ordered Sc2Te2.5Se0.5 (space group C2, #5) | B1WC (remark: doubtful: it includes the strain energy of another functional's geometry) | E_mix (ref. Sc2Te3 and Sc2Se3, both R-3c): 12.76 meV/atom